{"formula": "cubic GaSb", "case": "Fe at an interstitial site (Fe_i)", "xc": "HSE06", "remark": "this charge state isn't settled", "distance from the Fe atom to its nearest neighbour, Ga (charge +1) [Å]": 2.64}